{"compound": "Nb2Rh", "space_group": "I4/mcm", "method": "PET-OMat-S (machine-learned potential)", "formation energy [eV/atom]": -0.21}
{"compound": "AlNi4Y", "space_group": "Cmmm", "method": "PET-OMat-S (machine-learned potential)", "formation energy [eV/atom]": -0.53}
{"compound": "Ca2SnTe3", "space_group": "Immm", "method": "WC", "remark": "doubtful: it includes the strain energy of another functional's geometry", "formation energy [eV/atom]": -1.18}
{"compound": "RaSrSeTe", "space_group": "R3m", "method": "GGA-PBEsol", "formation energy [eV/atom]": -1.81}